Simulation summary

CsBr4Cl [P21/m] / r2SCAN+rVV10 / theoretical Kane energy at the minimum direct band gap: 0.01 eV